Simulation summary

Hf1 O6 Pb2 Ti1 [R3] | DFT (r2SCAN) | density 7.261 g/cm³ | mean distance to the nearest neighbour 2.036 Å | lattice constant a 5.332 Å | mean distance from the Ti site to its 6 nearest neighbours 1.970 Å
Ca2 Mg1 Zn3 [R-3m] | DFT (r2SCAN) | density 3.877 g/cm³ | mean distance to the nearest neighbour 2.988 Å | lattice constant a 5.684 Å | lattice constant c 13.80 Å | mean distance from the Zn site to its 6 nearest neighbours 2.837 Å
Ge1 La1 P1 Rh2 [I4mm] | DFT-PBEsol | density 8.687 g/cm³ | mean distance to the nearest neighbour 2.552 Å | lattice constant a 4.073 Å | lattice constant c 10.33 Å | mean distance from the La site to its 20 nearest neighbours 3.371 Å
Al1 Ca1 Fe3 Zn1 [P2/m] | DFT (r2SCAN) | density 5.120 g/cm³ | mean distance to the nearest neighbour 2.581 Å | lattice constant a 5.194 Å | lattice constant b 4.033 Å | lattice constant c 5.236 Å | β of the conventional cell 117.5 °
InGaAl4As6 [P3m1] | DFT (r2SCAN) | density 4.325 g/cm³ | mean distance to the nearest neighbour 2.473 Å | lattice constant a 4.051 Å | lattice constant c 20.05 Å | mean distance from the As site to its first shell of neighbours 2.484 Å
Al1 Cu1 N2 Ti4 [P-6m2] | DFT (r2SCAN) | density 5.061 g/cm³ | mean distance to the nearest neighbour 2.244 Å | lattice constant a 2.973 Å | lattice constant c 13.29 Å | mean distance from the Al site to its 12 nearest neighbours 2.895 Å
Ba2 Na1 Sr1 [F-43m] | DFT (r2SCAN) | density 2.846 g/cm³ | mean distance to the nearest neighbour 4.179 Å | lattice constant a 9.652 Å | mean distance from the Na site to its 8 nearest neighbours 4.179 Å
Cl1 F3 N4 Th4 [Cm] | DFT (r2SCAN) | density 8.125 g/cm³ | mean distance to the nearest neighbour 2.443 Å | lattice constant a 16.11 Å | lattice constant b 3.989 Å | lattice constant c 6.916 Å | β of the conventional cell 98.09 °
Ag1 Au1 Cs2 S4 Ti1 [C222] | DFT (r2SCAN) | density 4.941 g/cm³ | mean distance to the nearest neighbour 2.623 Å | lattice constant a 5.942 Å | lattice constant b 13.90 Å | lattice constant c 6.075 Å | mean distance from Ag to its 4 nearest neighbours 2.565 Å
Au2 Sr1 Zr1 [P4/mmm] | DFT (r2SCAN) | density 10.12 g/cm³ | mean distance to the nearest neighbour 3.026 Å | lattice constant a 3.544 Å | lattice constant c 7.485 Å | mean distance from the Au site to its 5 nearest neighbours 2.916 Å
F2 La1 Lu3 N2 Se2 [Cm] | DFT (r2SCAN) | density 7.802 g/cm³ | mean distance to the nearest neighbour 2.375 Å | lattice constant a 13.26 Å | lattice constant b 3.805 Å | lattice constant c 9.552 Å | β of the conventional cell 128.4 °
Mg2Zn2SnGeO8 [C2/m] | DFT (r2SCAN) | density 5.445 g/cm³ | mean distance to the nearest neighbour 1.948 Å | lattice constant a 10.38 Å | lattice constant b 5.935 Å | lattice constant c 6.058 Å | β of the conventional cell 125.4 °
Be1 Cd1 P4 Si2 [I-4] | DFT (r2SCAN) | density 3.310 g/cm³ | mean distance to the nearest neighbour 2.270 Å | lattice constant a 5.375 Å | lattice constant c 10.47 Å | mean distance from Si to its 4 nearest neighbours 2.263 Å
RbNaIn2Si2 [P4mm] | DFT (r2SCAN) | density 3.806 g/cm³ | mean distance to the nearest neighbour 3.000 Å | lattice constant a 4.508 Å | lattice constant c 8.464 Å | mean distance from the Rb site to its 13 nearest neighbours 3.853 Å
F6 Sc1 Tl1 [R-3], +3.6% uniaxial strain along [0001] | DFT (r2SCAN) | density 5.014 g/cm³ | mean distance to the nearest neighbour 2.041 Å | shortest distance from F to its first shell of neighbours 2.022 Å | longest distance from F to its first shell of neighbours 2.169 Å
Ni1 Rh2 V1 [P4/mmm] | DFT (r2SCAN) | density 10.36 g/cm³ | mean distance to the nearest neighbour 2.590 Å | lattice constant a 3.778 Å | lattice constant c 3.542 Å | mean distance from the V site to its 12 nearest neighbours 2.617 Å
Cd2 S1 Se3 Sn2 [R3m] | DFT (r2SCAN) | density 6.221 g/cm³ | mean distance to the nearest neighbour 2.871 Å | lattice constant a 4.107 Å | lattice constant c 40.08 Å | mean distance from the Cd site to its 6 nearest neighbours 2.844 Å
I5 Li1 Na1 Rb3 [Imm2] | hybrid DFT (HSE06) | density 3.729 g/cm³ | mean distance to the nearest neighbour 3.306 Å | lattice constant a 4.605 Å | lattice constant b 6.313 Å | lattice constant c 28.21 Å | mean distance from Li to its 5 nearest neighbours 2.990 Å
AgAuN4Te2 [P-1] | r²SCAN+D3(BJ) | density 4.879 g/cm³ | mean distance to the nearest neighbour 1.846 Å | lattice constant a 4.034 Å | lattice constant b 6.307 Å | mean distance from Au to its 2 nearest neighbours 2.568 Å | mean distance from Ag to its 2 nearest neighbours 2.689 Å
CsRbHg2Bi2 [P4mm] | DFT (r2SCAN) | density 7.317 g/cm³ | mean distance to the nearest neighbour 3.317 Å | lattice constant a 5.253 Å | lattice constant c 8.533 Å | mean distance from the Hg site to its 4 nearest neighbours 3.089 Å
As1 Cd1 Li1 [P63mc] | DFT (r2SCAN) | density 5.214 g/cm³ | mean distance to the nearest neighbour 2.666 Å | lattice constant a 4.383 Å | lattice constant c 7.439 Å | mean distance from the Cd site to its 7 nearest neighbours 2.884 Å
H3 I1 Rb4 [Pm-3m] | DFT (r2SCAN) | density 2.557 g/cm³ | mean distance to the nearest neighbour 3.371 Å | lattice constant a 6.741 Å | mean distance from I to its 6 nearest neighbours 3.371 Å | mean distance from H to its 6 nearest neighbours 3.371 Å
As4 Ga3 In2 Sb1 [R3m] | DFT (r2SCAN) | density 5.434 g/cm³ | mean distance to the nearest neighbour 2.522 Å | lattice constant a 4.203 Å | lattice constant c 51.56 Å | mean distance from the As site to its 4 nearest neighbours 2.566 Å
Ca6 O1 S1 Si2 [C2/m] | hybrid DFT (HSE06) | density 2.350 g/cm³ | mean distance to the nearest neighbour 2.545 Å | lattice constant a 12.06 Å | lattice constant b 6.926 Å | lattice constant c 7.040 Å | β of the conventional cell 124.1 °
W3Ti [Pm-3n] | DFT (r2SCAN) | density 15.40 g/cm³ | mean distance to the nearest neighbour 2.602 Å | lattice constant a 5.056 Å | mean distance from the Ti site to its 12 nearest neighbours 2.826 Å
Mg6 Ni1 Pd4 Pt1 [I4/mmm] | DFT (r2SCAN) | density 7.450 g/cm³ | mean distance to the nearest neighbour 2.708 Å | lattice constant a 4.258 Å | lattice constant c 20.29 Å | mean distance from Pt to its 12 nearest neighbours 2.796 Å | mean distance from Ni to its 12 nearest neighbours 2.796 Å
Fe1 Ni2 S4 [C2/m] | DFT (r2SCAN) (remark: doubtful) | density 4.636 g/cm³ | mean distance to the nearest neighbour 2.311 Å | lattice constant a 12.21 Å | lattice constant b 3.415 Å | lattice constant c 5.890 Å | β of the conventional cell 118.5 ° [experiment: Fe1 Ni2 S4 (violarite, spinel type, Fd-3m): density = 4.725 g/cm³ (298 K, X-ray diffraction)]
Ba2AlNbO6 [P4/mmm] | hybrid DFT (HSE06) | density 6.388 g/cm³ | mean distance to the nearest neighbour 2.124 Å | lattice constant a 3.994 Å | lattice constant c 7.992 Å | mean distance from the Ba site to its 11 nearest neighbours 2.818 Å
Cd2AsP3 [C2] | DFT (r2SCAN) | density 4.699 g/cm³ | mean distance to the nearest neighbour 2.357 Å | lattice constant a 9.136 Å | lattice constant b 7.678 Å | lattice constant c 4.539 Å | β of the conventional cell 119.3 °
Lu1 N2 Sc1 [R3m] | DFT (r2SCAN) | density 8.350 g/cm³ | mean distance to the nearest neighbour 2.303 Å | lattice constant a 3.268 Å | lattice constant c 63.98 Å | mean distance from the Lu site to its 6 nearest neighbours 2.337 Å
Hf1 Ni1 S4 Zr1 [Cm] | hybrid DFT (HSE06) | density 5.654 g/cm³ | mean distance to the nearest neighbour 2.355 Å | lattice constant a 13.22 Å | lattice constant b 3.668 Å | lattice constant c 6.272 Å | β of the conventional cell 118.1 °
Ba1 Cd1 Se2 [P63/mmc] | hybrid DFT (HSE06) | density 5.881 g/cm³ | mean distance to the nearest neighbour 2.991 Å | lattice constant a 4.321 Å | lattice constant c 14.24 Å | mean distance from the Cd site to its 6 nearest neighbours 2.909 Å